Computed values

| formula | space group | theory | ΔHf [eV atom⁻¹] |
|---|---|---|---|
| RhRb5TeO2 | P4/mmm | BEEF-vdW | -1.03 |